Computed values

Compound; Symmetry; Case; Theory; Remark; Result; observed
H4CrO2Cl2; C2/m; F substituting for O, 1 of 6 replaced; DFT-PBEsol; "not the ground state; doubtful: the cell's symmetry or starting geometry may have kept it from a lower structure"; "a-axis length 9.463 Å; length of lattice vector b 8.136 Å; lattice parameter c 3.930 Å; average bond length at the dopant site (2 nearest neighbors) 1.254 Å; volumetric strain based on volume per atom 10.11 %"; -
YCu6Ga6; C2/m; Zn substituting for Ga (site 3 of 3), 1 of 12 replaced; hybrid DFT (HSE06); -; average DOS within approximately ±0.4 eV of the Fermi level 0.210 states/eV per atom; -
MgCd2Hg2S5; I-4m2; -; DFT-PBEsol; -; incompressibility 60 GPa; -
Ca2ScPt7P3; I-4m2; neutral P vacancy (4-fold site), 26 atoms per supercell; OFR2; -; average DOS within approximately ±0.4 eV of the Fermi level 0.397 states/eV per atom; -
BaCo2P2O8; R-3; -; DFT (r2SCAN); -; "a-axis length 4.834 Å; lattice parameter c 23.38 Å"; a = 4.85, c = 23.1 Å (4.2 K)
Ir4Sb4Se3S; R3; -; PET-OMAD-S (machine-learned potential); -; volume 19 Å³ per atom; -
Hf5MnFe4 (110); P4/mmm; 6.6 Å thick; hybrid DFT (HSE06); -; calculated energy gap 0.0 eV; -
In2GaAs2Sb; I-4m2; -; hybrid DFT (HSE06); -; calculated energy gap 0.2 eV; -
Co2PtNi2; -; (110) film, about 7 Å thick (on the ordered crystal's own axes), with Mn for the outermost Pt; hybrid DFT (HSE06); doubtful: the cells may be in different spin or electronic states, so their differences needn't come from the stated change; work function φ 4.0 eV; -
Cd2Hg2ZnS5; Cm; -; PET-OMAD-S (machine-learned potential); without LO-TO splitting; highest-frequency Γ mode without LO–TO splitting 306 1/cm; -
Y2Sc2CSb2; I4/mmm; Bi substituting for Sb, 1 of 10 replaced; r²SCAN+SOC; doubtful: it includes the strain energy of another functional's geometry; energy of substitution 0.7 eV; -
TaW4Mo (001); P21/m; 15.5 Å thick; optB88-vdW; -; work function φ 4.1 eV; -
Mg2CdHgSe4; P3m1; -; hybrid DFT (HSE06); -; formation energy per atom -1.0 eV/atom; -
Mg4Co; C2/c; -; PBEsol+SOC; -; "average DOS within approximately ±0.4 eV of the Fermi level 0.583 states/eV per atom; largest local magnetic moment (spin contribution) 0.988 μB; maximum magnitude of the site-projected orbital moment 0.077 μB"; -
SiO2; Ibam; Cd substituting for Si (site 2 of 2), 8.33% Cd-doped; DFT (LDA); -; "net spin magnetization integrated over the cell 2 μB; largest local magnetic moment (spin contribution) 0.336 μB"; -
Zr4MoIn3; P4/mmm; neutral interstitial Mo, 32-atom supercell, elemental reference states; OFR2; doubtful: it includes the strain energy of another functional's geometry; energy of formation 2.5 eV; -
PbCdSn2S4; Pm; two-dimensional crystal, thickness 1 layer; hybrid DFT (HSE06); doubtful; E_vac − E_VBM 3.6 eV; -
Fe3Al; -; (10-10)-cut slab, thickness ≈ 9 Å, indexed as {10-10} in the underlying hexagonal cell, Ru substituted for the outermost Fe; DFT (LDA); -; calculated energy gap 0.0 eV; -
Ga2AlSb3; P63mc; -; PET-MAD-S 1.6 (machine-learned potential); -; formation energy per atom -0.2 eV/atom; -
WMo8; I4/mmm; neutral interstitial O, supercell size: 27 atoms, chemical potential limit: W-rich; vdW-DF-C09; doubtful: it includes the strain energy of another functional's geometry; energy of formation -0.5 eV; -
YSeF (11-20); P63/mmc; 7.9 Å thick; HISS; -; calculated energy gap 3.5 eV; -
Pb4S7O; R3; -; OFR2; doubtful: it includes the strain energy of another functional's geometry; formation energy per atom -0.4 eV/atom; -
Hf3Zr2CN4 (110); I4mm; 4.5 Å thick; DFT (r2SCAN); -; average DOS within approximately ±0.2 eV of the Fermi level 0.475 states/eV per atom; -
SrSiO3 (010); Pna21; 11.3 Å thick; HSE12s; -; electron affinity χ 1.2 eV; -
Zn2CdHgTe4; I-42m; -; hybrid DFT (HSE06); -; calculated energy gap 1.3 eV; -
SrCrMn2F8; Cmmm; -; DFT (r2SCAN); not the ground state; "a-axis length 7.010 Å; length of lattice vector b 7.389 Å; lattice parameter c 6.769 Å; mass density 3.803 g cm⁻³; average nearest-neighbour interatomic distance 2.101 Å; minimum interatomic distance 2.013 Å"; -
ScSbO4; P21/c; -; DFT (r2SCAN); -; "threshold energy for strong absorption (10 per micrometer) 4.504 eV; reflectance (589 nm) 12.16 %; 589 nm refractive index 2.071; k at 589 nm 0.000; 193 nm refractive index 2.260; k at 193 nm 1.073"; -
CoNi3Mn4; Im-3m; -; DFT (r2SCAN); -; volume 12 Å³ per atom; -
rutile SnO2; P42/mnm; -; evGW0@PBEsol; -; calculated energy gap 2.9 eV; band gap 3.54 eV (tetragonal, 300 K)
MnFe3Co; -; (010)-cut slab, thickness ≈ 8 Å, indices referred to the ordered cell, Ni substituted for the outermost Mn; DFT (r2SCAN); -; work function φ 4.9 eV; -
Ti2Rh (001); Cmcm; 6.5 Å thick; DFT-PBEsol; -; average DOS within approximately ±0.2 eV of the Fermi level 1.319 states/eV per atom; -
CdSnAsSb; R3m; In substituting for Cd, 1 in 7; DFT (r2SCAN); -; average DOS within approximately ±0.4 eV of the Fermi level 0.138 states/eV per atom; -